Calculated properties

Within r2SCAN+rVV10, Bi28K4Sn11Sr28 [No. 195] (temperature: 100) is found to have a c-axis lattice thermal conductivity at 100 K from the Boltzmann transport equation with r2SCAN of 0.61 W/mK.